Formula & Space group & Case & Theory & Remark & Result \\
\hline
BaYCuNiO5 & P4mm & neutral Cu vacancy, 36-atom cell & HSE12 & - & total magnetic moment per cell 3 μB; highest spin magnetic moment among all atomic sites 1.483 μB \\
monoclinic YScGe2O7 & C2 & neutral germanium monovacancy (VGe), cell size N_atoms = 33 & GGA-PBEsol & doubtful & total magnetic moment per cell 2 μB; highest spin magnetic moment among all atomic sites 1.064 μB \\
trigonal Mo2SnS6 & P3m1 & neutral sulfur monovacancy (VS) (site 4 of 6), cell size N_atoms = 36 & LDA & - & total magnetic moment per cell 0.001 μB; highest spin magnetic moment among all atomic sites 0.000 μB \\
orthorhombic Ca2LaTaN4 & Pmn21 & neutral lanthanum monovacancy (VLa), cell size N_atoms = 32 & r²SCAN & - & total magnetic moment per cell 3 μB; highest spin magnetic moment among all atomic sites 0.528 μB \\
monoclinic Ba2CaSnSe4 & P2/m & tin-site bismuth (BiSn), site fraction 1/4 & r²SCAN & - & total magnetic moment per cell 1 μB; highest spin magnetic moment among all atomic sites 0.352 μB \\
orthorhombic Cu3PS2Se2 & Pmn21 & selenium-site antimony (SbSe) (site 1 of 2), site fraction 1/8 & LDA & doubtful & total magnetic moment per cell 0.404 μB; highest spin magnetic moment among all atomic sites 0.064 μB \\
CuInCr4Se8 & I-4m2 & Bi substituting for Se (next to 3 Cr and 1 Cu), 1 in 16 & HSE & - & total magnetic moment per cell 22.91 μB; highest spin magnetic moment among all atomic sites 3.120 μB \\
monoclinic Li4SeO5 & C2/c & selenium-site niobium (NbSe), site fraction 1/4 & PBEsol+U & doubtful: the moment doesn't fit the electron count, so bands are partly filled on this k-mesh & total magnetic moment per cell 0.867 μB; highest spin magnetic moment among all atomic sites 0.111 μB \\
rock-salt BaO & - & oxygen-site hydrogen (HO), site fraction 1/16 & HSE & doubtful & total magnetic moment per cell 0.250 μB; highest spin magnetic moment among all atomic sites 0.003 μB \\
orthorhombic InAl6N7 & Imm2 & aluminum-site magnesium (MgAl) (site 2 of 3), 16.7% Mg-doped & DD-r²SCANH & doubtful & total magnetic moment per cell 0.500 μB; highest spin magnetic moment among all atomic sites 0.255 μB \\
monoclinic Sr2RuFeO6 & C2/m & neutral ruthenium monovacancy (VRu), cell size N_atoms = 40 & r²SCAN+rVV10 & - & total magnetic moment per cell 23.96 μB; highest spin magnetic moment among all atomic sites 3.059 μB \\
triclinic MoPt7N16 & P-1 & far configuration & GGA-PBEsol & doubtful: the moment doesn't fit the electron count, so bands are partly filled on this k-mesh & total magnetic moment per cell 4.418 μB; highest spin magnetic moment among all atomic sites 1.375 μB \\
hexagonal Ga2S3 & P61 & Bi substituting for S (site 3 of 3), 1 in 18 & LDA & - & total magnetic moment per cell 0.989 μB; highest spin magnetic moment among all atomic sites 0.241 μB \\
8H-ZnS & - & zinc-site ruthenium (RuZn) (site 2 of 4), site fraction 1/24 & GGA-PBEsol & - & total magnetic moment per cell 2 μB; highest spin magnetic moment among all atomic sites 1.083 μB \\
trigonal Ga2AlPAs2 & P3m1 & neutral arsenic monovacancy (VAs) (site 3 of 4), cell size N_atoms = 48 & LDA & doubtful: the moment doesn't fit the electron count, so bands are partly filled on this k-mesh & total magnetic moment per cell 0.556 μB; highest spin magnetic moment among all atomic sites 0.033 μB \\
rhombohedral MgCd6Se3Te4 & R3m & cadmium-site indium (InCd) (site 5 of 6), site fraction 1/18 & r²SCAN+D4 & doubtful: the moment doesn't fit the electron count, so bands are partly filled on this k-mesh & total magnetic moment per cell 0.556 μB; highest spin magnetic moment among all atomic sites 0.128 μB \\
orthorhombic Cs2Au2SnS4 & Fddd & neutral hydrogen interstitial (H_i), cell size N_atoms = 36 & r²SCAN & - & total magnetic moment per cell 1 μB; highest spin magnetic moment among all atomic sites 0.185 μB \\
monoclinic Mg3Nb2O7F & Cm & far configuration & GGA-PBEsol & - & total magnetic moment per cell 2 μB; highest spin magnetic moment among all atomic sites 0.379 μB \\
rhombohedral Ba3Cr2S6 & R-3c & neutral chromium monovacancy (VCr) (site 2 of 2), cell size N_atoms = 44 & GGA-PBEsol & not the ground state & total magnetic moment per cell 18 μB; highest spin magnetic moment among all atomic sites 2.615 μB \\
Ca4NiO6 & R-3c & Se substituting for O, 1 in 24 & GGA-PBEsol & - & total magnetic moment per cell 2 μB \\
trigonal Cd5ZnSe2Te4 & P3m1 & tellurium-site antimony (SbTe) (site 2 of 4), site fraction 1/16 & GGA-PBEsol & doubtful: the moment doesn't fit the electron count, so bands are partly filled on this k-mesh & total magnetic moment per cell 0.556 μB; highest spin magnetic moment among all atomic sites 0.116 μB \\
Ga8Te4Se3S & P1 & Pb substituting for Ga (site 3 of 8), 1 in 16 & rVV10 & doubtful: the moment doesn't fit the electron count, so bands are partly filled on this k-mesh & total magnetic moment per cell 0.556 μB; highest spin magnetic moment among all atomic sites 0.079 μB \\
ferroelectric LiTaO3 & - & lithium-site beryllium (BeLi), site fraction 1/8 & TASK & doubtful & total magnetic moment per cell 0.313 μB; highest spin magnetic moment among all atomic sites 0.104 μB \\
orthorhombic TaO2F & Imma & neutral tantalum monovacancy (VTa), cell size N_atoms = 32 & SCAN & doubtful: the moment doesn't fit the electron count, so bands are partly filled on this k-mesh & total magnetic moment per cell 1.391 μB; highest spin magnetic moment among all atomic sites 0.322 μB \\